Compound	Space group	System	Method	Remark	Pd-105 anisotropic hf coupling b (A_parallel = a_iso + 2b) [MHz]
rutile TiO2	P42/mnm	Pd on Ti's site, charge -1, spin 1/2, about D2h symmetry, nucleus: Pd with 6 O at 2.02 to 2.11 Å, part of the defect and with the most spin	r2SCAN on HSE06 geometries	transition-metal guests' couplings missed their lab check; the orbital term is left out, and may be large	-31.9